First-principles data

DFT-HSE06 predicts that LaHBr₂ [P6₃/mmc] has a calculated min. direct gap of 4.90 eV.